HSE predicts that a neutral Cu-on-Al antisite defect in PdCuAl₂ in P4/mmm, tetragonal (32-atom host supercell, chemical potentials taken from the elemental phases) (remark: doubtful: it includes the strain energy of another functional's geometry) has a defect formation energy of 0.34 eV.
PET-OMat-S (machine-learned potential) gives a neutral Rh-on-Zr antisite defect in MgZrRhZn in F4̄3m, cubic (32-atom host supercell, chemical potentials taken from the elemental phases) a defect formation energy of 0.94 eV.
GGA-PBEsol gives a neutral Ag vacancy (8-fold site) in Pd7Ag6 in R-3m (52-atom cell, Pd-rich) a defect formation energy of 1.34 eV.
HSE gives a neutral Sn vacancy in Y2InSn2 in P4/mbm (30-atom cell, from the pure elements) (remark: doubtful: it includes the strain energy of another functional's geometry) a defect formation energy of 1.13 eV.